Calculated properties

Crystal & Space group & Case & Method & Result & experiment \\
\hline
U2Ni2In & P4/mbm & - & PBEsol & lattice parameter along the a axis 7.443 Å; c-axis length 3.289 Å; ρ 12.91 g/cm3; mean distance to the closest neighbouring atom 2.737 Å; minimum nearest-neighbour distance 2.692 Å & a = 7.39, c = 3.576 Å (Mo2FeB2 type, powder, X-ray diffraction) \\
Ta3Mo8 & C2/m, monoclinic & - & r2SCAN & lattice parameter along the a axis 13.16 Å; cell length b 4.505 Å; c-axis length 6.952 Å & - \\
EuMoO4 & C2/c & - & PBEsol & lattice parameter along the a axis 7.482 Å; cell length b 11.51 Å; c-axis length 5.290 Å & - \\
MgCdZn2Te4 & R3m, rhombohedral & - & r2SCAN & lattice parameter along the a axis 4.454 Å; c-axis length 43.99 Å & - \\
magnesium pyrosulfate & P-1, triclinic & calcium atom occupying a magnesium lattice site (Ca_Mg) (site 1 of 2), sublattice concentration 1/4 & HSE06 & lattice parameter along the a axis 5.018 Å; cell length b 7.134 Å; c-axis length 8.461 Å; average of the 6 shortest interatomic distances from the doping site 2.313 Å; relative change in mean atomic volume 5.303 % & - \\
MoN & P63/mmc & Ag substituting for Mo (site 2 of 2), 1 in 16 & PBEsol & lattice parameter along the a axis 2.846 Å; c-axis length 11.32 Å; average of the 6 shortest interatomic distances from the doping site 2.302 Å; relative change in mean atomic volume 1.431 % & - \\
Ti2WNi & Fm-3m, cubic & molybdenum atom occupying a titanium lattice site (Mo_Ti), sublattice concentration 1/16 & r2SCAN & lattice parameter along the a axis 6.148 Å; average of the 8 shortest interatomic distances from the doping site 2.654 Å; relative change in mean atomic volume 0.071 % & - \\
Cd3Zn2S3Se2 & Imm2, orthorhombic & - & r2SCAN & lattice parameter along the a axis 4.056 Å; cell length b 4.078 Å; c-axis length 29.24 Å & - \\
TiTa2WN4 & P3m1 & Pb substituting for Ta (site 1 of 2), 1 in 8 & r2SCAN & lattice parameter along the a axis 2.914 Å; c-axis length 11.55 Å; average of the 6 shortest interatomic distances from the doping site 2.424 Å; relative change in mean atomic volume 2.515 % & - \\
Pb7S3Se4 & C2/m, monoclinic & bromine atom occupying a sulfur lattice site (Br_S) (site 1 of 2), sublattice concentration 1/9 & r2SCAN & lattice parameter along the a axis 7.524 Å; cell length b 4.315 Å; c-axis length 24.81 Å; average of the 6 shortest interatomic distances from the doping site 3.229 Å; relative change in mean atomic volume 1.324 % & - \\
hafnium triselenide & P21/m, monoclinic & silicon atom occupying a selenium lattice site (Si_Se) (site 1 of 3), x_Si = 8.33% & r2SCAN+rVV10 & lattice parameter along the a axis 5.380 Å; cell length b 3.645 Å; c-axis length 9.451 Å; average nearest-neighbor distance at the doped site 2.272 Å; relative change in mean atomic volume -2.616 % & - \\
C54 titanium disilicide & Fddd, orthorhombic & tin atom occupying a titanium lattice site (Sn_Ti), sublattice concentration 1/12 & r2SCAN & lattice parameter along the a axis 4.778 Å; cell length b 8.311 Å; c-axis length 8.638 Å; average of the 10 shortest interatomic distances from the doping site 2.864 Å; relative change in mean atomic volume 2.424 % & - \\
SnGe5Te6 & Pm, monoclinic & - & r2SCAN & lattice parameter along the a axis 4.454 Å; cell length b 12.71 Å; c-axis length 6.180 Å & - \\
PbSe & P-3m1 & - & r2SCAN & lattice parameter along the a axis 4.273 Å; c-axis length 7.558 Å & - \\
Sn2Ge5 & P-1, triclinic & phosphorus atom occupying a germanium lattice site (P_Ge) (site 2 of 5), sublattice concentration 1/20 & r2SCAN & lattice parameter along the a axis 4.212 Å; cell length b 5.905 Å; c-axis length 15.14 Å; average of the 4 shortest interatomic distances from the doping site 2.449 Å; relative change in mean atomic volume 0.012 % & - \\
D019 Fe3Ga & P63/mmc & Si substituting for Fe, 1 in 18 & r2SCAN & lattice parameter along the a axis 5.185 Å; c-axis length 4.227 Å; average of the 12 shortest interatomic distances from the doping site 2.580 Å; relative change in mean atomic volume 0.591 % & - \\